First-principles data

According to ωB97M-V//ωB97X-D3(BJ), the gas-phase dissociation WCl5(NEtMe) → WCl5 + NEtMe (remark: not checked against measurements) has a bond dissociation energy at 0 K of 1.93 eV.

According to r2SCAN-D4//ωB97X-D3(BJ), Ge–OH bond cleavage in gas-phase Ge(OH) (remark: not checked against measurements; an atom's spin-orbit lowering may be too small) has a bond dissociation energy at 0 K of 4.22 eV.

According to r2SCAN-D4//ωB97X-D3(BJ), the gas-phase dissociation SnH2(NCMe) → SnH(NCMe) + H (NCMe: acetonitrile) (remark: not checked against measurements) has a bond dissociation energy at 0 K of 2.60 eV.

At the ωB97M-V//ωB97X-D3(BJ) level, the gas-phase dissociation AlMeBr → AlMe + Br (remark: not checked against measurements) shows a bond dissociation energy at 0 K of 2.76 eV.

At the B2GP-PLYP-D3(BJ)//ωB97X-D3(BJ) level, the dissociation of TiHCl3 into TiCl3 and H in the gas phase (remark: not checked against measurements) shows a bond dissociation energy at 0 K of 2.16 eV.

At the ωB97M-V//ωB97X-D3(BJ) level, the gas-phase dissociation FeCp(CO) → FeCp + CO (remark: not checked against measurements; a ground state's spin is unsure) shows a bond dissociation energy at 0 K of 1.68 eV.

At the CCSD(T)//ωB97X-D3(BJ) level, the reaction SiCl(NH2)2(g) → SiCl(NH2)(g) + NH2(g) (remark: not checked against measurements) shows a bond dissociation energy at 0 K of 2.47 eV.

At the B2GP-PLYP-D3(BJ)//ωB97X-D3(BJ) level, the gas-phase dissociation Si(OH)3(OMe) → Si(OH)2(OMe) + OH (remark: not checked against measurements) shows a bond dissociation energy at 0 K of 5.82 eV.

At the B2GP-PLYP-D3(BJ)//ωB97X-D3(BJ) level, the gas-phase dissociation pyrazole → C3H3N2 (SMILES C1=C[N]N=C1) + H (remark: not checked against measurements) shows a bond dissociation energy at 0 K of 4.66 eV.

At the B2GP-PLYP-D3(BJ)//ωB97X-D3(BJ) level, the gas-phase dissociation tBu-dad → (CH3)2CNCHCHNC(CH3)3 + CH3 (parent molecule: 1,4-di-tert-butyl-1,4-diazabutadiene) (remark: not checked against measurements; spin-contaminated) shows a bond dissociation energy at 0 K of 2.88 eV.

According to CCSD(T)//ωB97X-D3(BJ), the Hf + F dissociation channel of the isolated HfF molecule (remark: not checked against measurements; an atom's spin-orbit lowering may be too small) has a bond dissociation energy at 0 K of 6.94 eV.

At the ωB97M-V//ωB97X-D3(BJ) level, the gas-phase dissociation As(vinyl)2 → As(vinyl) + C2H3 (remark: not checked against measurements) shows a bond dissociation energy at 0 K of 3.08 eV.

At the r2SCAN-D4//ωB97X-D3(BJ) level, the gas-phase dissociation SnCl4(NHMe2) → SnCl3(NHMe2) + Cl (remark: not checked against measurements) shows a bond dissociation energy at 0 K of 3.30 eV.

At the ωB97M-V//ωB97X-D3(BJ) level, the dissociation of SiF2BrI into SiF2Br and I in the gas phase (remark: not checked against measurements) shows a bond dissociation energy at 0 K of 3.23 eV.

At the r2SCAN-D4//ωB97X-D3(BJ) level, the reaction Ru(CO)(PH3)(g) → Ru(CO)(g) + PH3(g) (remark: not checked against measurements; a ground state's spin is unsure) shows a bond dissociation energy at 0 K of 1.37 eV.

According to CCSD(T)//ωB97X-D3(BJ), the gas-phase dissociation AlH2(nPr) → AlH2 + nPr (remark: not checked against measurements) has a bond dissociation energy at 0 K of 3.29 eV.

At the r2SCAN-D4//ωB97X-D3(BJ) level, the gas-phase dissociation GeHMe → GeH + CH3 (remark: not checked against measurements) shows a bond dissociation energy at 0 K of 2.51 eV.

At the CCSD(T)//ωB97X-D3(BJ) level, the gas-phase dissociation nBuNH2 → NH2CH2CH2 + C2H5 (parent molecule: butylamine) (remark: not checked against measurements) shows a bond dissociation energy at 0 K of 3.74 eV.

According to ωB97M-V//ωB97X-D3(BJ), the gas-phase dissociation InCl2(SMe) → InCl2 + SMe (remark: not checked against measurements) has a bond dissociation energy at 0 K of 2.80 eV.

At the ωB97M-V//ωB97X-D3(BJ) level, the Mn + F dissociation channel of the isolated MnF molecule (remark: not checked against measurements) shows a bond dissociation energy at 0 K of 4.40 eV.

At the B2GP-PLYP-D3(BJ)//ωB97X-D3(BJ) level, the dissociation of GeHF into GeH and F in the gas phase (remark: not checked against measurements) shows a bond dissociation energy at 0 K of 5.27 eV.

According to r2SCAN-D4//ωB97X-D3(BJ), the gas-phase dissociation WCl5(SMe) → WCl4(SMe) + Cl (remark: not checked against measurements) has a bond dissociation energy at 0 K of 2.12 eV.

According to ωB97M-V//ωB97X-D3(BJ), the gas-phase dissociation AsH(NHMe)2 → AsH(NHMe) + NHMe (remark: not checked against measurements) has a bond dissociation energy at 0 K of 2.57 eV.

According to ωB97M-V//ωB97X-D3(BJ), the gas-phase dissociation AsH(tBu) → As(tBu) + H (remark: not checked against measurements) has a bond dissociation energy at 0 K of 2.93 eV.